First-principles data

## SrCu2AgSb2 (space group P-3m1, #164)
DFT-r2SCAN results
interband ε2 (0.5 eV): 51
interband ε2 (0.75 eV): 17
interband ε2 (1 eV): 8.4
interband ε2 (1.25 eV): 5.6
interband ε2 (1.5 eV): 8.9
interband ε2 (2 eV): 8.3